Computed values

Ag$_2$Hg$_2$Te$_3$O$_{12}$ in P2$_1$/c was studied in r²SCAN, where its K$_0$ equals 74 GPa.